Simulation summary

Q: What does GGA-PBEsol give for B5As2P3 (R3m, rhombohedral)?
A: The lowest zone-center optical phonon frequency (negative if imaginary) is 115.2 cm⁻¹, the mean high-frequency relative permittivity is 9.531, the long-wavelength index of refraction (isotropic average) is 3.087 and the linear birefringence (e-ray index minus o-ray index) is 0.012.

Task: estimate the r²SCAN result for chalcopyrite BeSiN2 (I-42d) (at 10 GPa).
Answer: length of lattice vector a 3.997 Å, lattice parameter c 8.028 Å, ρ 3.372 g cm⁻³, mean distance to the closest neighbouring atom 1.729 Å, minimum distance from Si to its nearest neighbors 1.725 Å and longest center-to-vertex distance in the Si coordination polyhedron 1.725 Å
As measured, BeSiN2 (wurtzite, P63mc) at ambient pressure has a density of 3.24 g/cm³ (calculated from lattice parameters, X-ray).

Task: estimate the PBEsol+D3 result for In4CuAu (P4/mmm, tetragonal).
Answer: average DOS within approximately ±0.4 eV of the Fermi level 0.334 states/eV per atom

Q: What does r2SCAN+SOC give for ordered CaCuAs0.5Sb0.5 (P-6m2, hexagonal) (biaxial ε∥ = +1.2%, (10-10) plane)?
A: The mean atomic volume is 22.0 Å3/atom.

Task: estimate the HISS+SOC result for ZrBi2BaO6 (R-3, rhombohedral) (under 4.5 GPa pressure).
Answer: calculated band gap Eg 3.89 eV

Task: estimate the GGA-PBEsol result for GaLaAlCa (F-43m, cubic).
Answer: average DOS within approximately ±0.2 eV of the Fermi level 0.770 states/eV per atom, average electron speed at the Fermi level 4.418 10⁵ m/s, VRH shear modulus G 31.38 GPa, E_VRH 77.40 GPa, stiffness matrix element C11 69.77 GPa and stiffness matrix element C12 37.60 GPa

Q: What does r2SCAN+D3(BJ) give for PoTe3Se8 (C2, monoclinic)?
A: The calculated band gap Eg is 0.79 eV.

Q: What does GGA-PBEsol give for ZnMg3Cd2Se6 (P1, triclinic)?
A: The mean atomic volume is 26.1 Å3/atom.

Q: What does OFR2 give for WPt5 (P-62m) (at 3 GPa)?
A: The calculated band gap Eg is 0.00 eV.

Task: estimate the HSE result for CaSF (C2/m, monoclinic) (lattice fixed to that of BaSF) (remark: without LO-TO splitting).
Answer: highest optical phonon frequency at Γ 499 cm⁻¹

Task: estimate the r2SCANh result for CaIn2O4 (Cmcm) (+1.5% biaxial strain in the (100) plane).
Answer: mean atomic volume 12.8 Å3/atom

Q: What does GGA-PBEsol give for BaMgGa (P4/nmm)?
A: The average DOS within approximately ±0.2 eV of the Fermi level is 0.771 states/eV per atom, the VRH shear modulus G is 15.35 GPa, the E_VRH is 38.56 GPa, the stiffness matrix element C11 is 55.55 GPa, the stiffness matrix element C12 is 12.55 GPa and the stiffness matrix element C13 is 17.82 GPa.